Experimentally, CaF2 (Fm-3m) has an electronic permittivity of 2.047 (fluorite, 80 K) and a refractive index of 1.431 (fluorite, at 760.8 nm, 293 K). Experimentally, CaF2 (Fm-3m) has a size of the birefringence of 0.0025 (evaporated film, from columnar microstructure, optic axis normal to film). At the PBE level, α-CaF₂ shows an average high-frequency dielectric constant of 2.284, a n∞ (orientational average) of 1.511 and a birefringence n∥ − n⊥ relative to the optic axis of 0.000.
According to PBEsol, ordered In₀.₄Al₀.₆P (space group Imm2, No. 44) (+2% biaxial strain in the (100) plane, other dimensions held) (remark: doubtful) has an average high-frequency dielectric constant of 9.484.
According to PBE, Cd3ZnSe4 (space group P-43m) (remark: doubtful) has an average high-frequency dielectric constant of 8.994 and a n∞ (orientational average) of 2.999.
According to PBEsol, MgZnTe2 (space group P3m1) (+1.6% biaxial strain in the (0001) plane) (remark: doubtful) has an average high-frequency dielectric constant of 7.277.